First-principles data

CaIr2Sn2 [Cmme, #67] by r2SCAN => lattice constant a 6.225 Å, lattice constant b 6.234 Å, lattice constant c 11.04 Å
chalcopyrite CuBS2, Pb incorporated on the Cu sublattice, 1 in 8 by PBEsol => substitution energy 4.36 eV
MgHfAl2 [P4/mmm, #123] by HSE06 => density of states within about 0.4 eV of the Fermi level 0.273 states/eV per atom
LuVO3 perovskite (001), 5.1 Å film by CHGNet 0.3.0 (machine-learned potential) => surface energy 1.00 J/m²
barium orthogermanate (001) [I4/mmm, #139], 6.5 Å film by MS-PBEl (remark: doubtful: it includes the strain energy of another functional's geometry) => surface energy 0.22 J/m²
HfZr2MoC4 [R3m], (11-20) surface, 8.1 Å film by r²SCAN+SOC (remark: doubtful: it includes the strain energy of another functional's geometry) => surface energy 3.13 J/m²
MoInO4 [C2/c, #15] by r2SCAN => lattice constant a 6.899 Å, lattice constant b 10.92 Å, lattice constant c 4.962 Å, density 6.563 g/cm³, mean distance to the nearest neighbour 1.913 Å, β of the conventional cell 131.9 °
CaNbO4 (110) [P-1, #2], 3.7 Å film by TASK => ionization potential 6.06 eV
MgY4Zn2Al (10-10) [R-3m, #166], 4.4 Å film by r2SCAN => density of states within about 0.2 eV of the Fermi level 1.091 states/eV per atom
Nb4Mo [I4/m, #87] by MACE-MPA-0 (machine-learned potential) => volume 17.6 Å³ per atom
LiSrBO3 [P21/c, #14], K incorporated on the Sr sublattice, 1 in 4 by PBEsol => net spin moment of the cell 0.995 μB, largest spin moment on one atom 0.099 μB
Pt4Ni5 (110) [C2/m, #12], 6.7 Å film by HSE06 => density of states within about 0.2 eV of the Fermi level 0.283 states/eV per atom, spin polarisation near the Fermi level -23.27 %, largest spin moment on one atom 1.382 μB
Cu2CdGeSeTe3 [Cm], (010) surface, 12.8 Å film by N12 => calculated smallest direct gap 0.425 eV
PdIn [Pm-3m], Si substituting for Pd, 1 in 16 by r2SCAN => lattice constant a 3.278 Å, mean distance from the doped site to its 8 nearest neighbours 2.898 Å, change in volume per atom 0.944 %
Ru4Co4Ni3Rh [Fmm2] by PBEsol => calculated band gap 0.00 eV
zinc tantalate [Imm2, #44] by HSE06 => calculated smallest direct gap 4.539 eV [measured: ZnTa2O6 (Pbcn): band gap 4.36 eV]